compound & space group & method & result \\
\hline
Tl2MgCl3F & Immm, no. 71 & r2SCAN+rVV10 & NN Mg–F separation 1.94 angstrom; NN Mg–Cl separation 2.54 angstrom; NN Tl–Cl separation 3.17 angstrom \\
Y4BSeS2 & I-4m2, no. 119 & r2SCAN & NN Y–B separation 2.58 angstrom; NN Y–S separation 2.75 angstrom; NN Y–Se separation 2.79 angstrom \\
RbV2Br8 & P-1 & r2SCAN+U+rVV10 & NN V–Br separation 2.30 angstrom; NN Rb–Br separation 3.47 angstrom \\
TaPd5Al & P4/mmm, no. 123 & r2SCAN & NN Pd–Al separation 2.50 angstrom; Pd–Pd nearest-neighbor distance 2.76 angstrom; NN Ta–Pd separation 2.76 angstrom \\
InOF (indium oxyfluoride) & Fddd, no. 70 & r2SCAN & NN In–F separation 2.14 angstrom; NN In–O separation 2.15 angstrom \\
Bi6UO12 & R-3, no. 148 & r2SCAN & NN U–O separation 2.08 angstrom; NN Bi–O separation 2.15 angstrom \\
LaRhCuSi2 & I-4m2 & r2SCAN & NN Cu–Si separation 2.43 angstrom; NN Rh–Si separation 2.43 angstrom; NN La–Si separation 3.21 angstrom \\
CaYGa6 & Pmm2 & r2SCAN & Ga–Ga nearest-neighbor distance 2.72 angstrom; NN Y–Ga separation 3.05 angstrom; NN Ca–Ga separation 3.07 angstrom \\
Sr2ScHfAs4 & P2/m, no. 10 & r2SCAN+rVV10 & NN Hf–As separation 2.73 angstrom; NN Sc–As separation 2.77 angstrom; NN Sr–As separation 3.07 angstrom \\
Pt3GaB & P21/m & r2SCAN & NN Pt–B separation 2.10 angstrom; NN Pt–Ga separation 2.49 angstrom \\
Ca5MnCl12 & C2/m, no. 12 & r2SCAN+U+rVV10 & NN Mn–Cl separation 2.58 angstrom; NN Ca–Cl separation 2.71 angstrom \\
LiEuLuSe3 & C2/m & r2SCAN & NN Li–Se separation 2.58 angstrom; NN Lu–Se separation 2.79 angstrom; NN Eu–Se separation 3.04 angstrom \\
ZrCrCo & Amm2, no. 38 & r2SCAN & Co–Co nearest-neighbor distance 2.38 angstrom; Cr–Cr nearest-neighbor distance 2.41 angstrom; NN Cr–Co separation 2.47 angstrom; NN Zr–Co separation 2.88 angstrom \\
Y12Rh6In & Im-3, no. 204 & r2SCAN & Rh–Rh nearest-neighbor distance 2.50 angstrom; NN Y–Rh separation 2.67 angstrom; NN Y–In separation 3.53 angstrom \\
RaSrSi & Pnma & r2SCAN & NN Sr–Si separation 3.26 angstrom; NN Ra–Si separation 3.48 angstrom \\
K8OI3Cl3 & R-3m, no. 166 & r2SCAN+rVV10 & NN K–O separation 2.63 angstrom; NN K–Cl separation 3.12 angstrom; NN K–I separation 3.43 angstrom \\